{"compound": "O_3≡Si• dangling-bond centre near the interface of nitrided SiO2 on Si0.75Ge0.25(110) strained to Si", "system": "6.1 Å into the amorphous SiO2 from interface 1, total charge 0, reaction: Si• + HF → Si-F + H", "method": "LC-ωPBE", "remark": "one path at one site in one model; not checked against measurements", "reaction energy referenced to isolated reactants, with the products fully separated [eV]": -1.05}